Calculated properties

1. densified SiO₂ glass, reaction Si-O + H2O → Si-OH + H-O of one molecule with one Si-O bond, in the final state, for one site chosen for a low-lying TS (bond length 1.62 Å, attacked Si neighbors: 4 O, leaving O neighbors: 2 Si, Si–O–Si angle: 138°): r2SCAN+rVV10 (remark: the glass is a bond-switching model) distance from the attacked Si to the leaving O 2.24 Å, distance from the attacked Si to the molecule's O 1.63 Å, distance from the molecule's O to the transferred H 3.38 Å, distance from the leaving O to the transferred H 0.97 Å